an O vacancy near the interface of Si4O5N2 on Si(001), 0.3 Å into the amorphous Si4O5N2 from interface 1, total charge 0, reaction: Si-Si + H2O → Si-OH + H-Si by r2SCAN meta-GGA (remark: one path at one site in one model; an end point may not be fully relaxed; more than one step, with one saddle converged; the path dips below its end; not checked against measurements) => reverse barrier 0.85 eV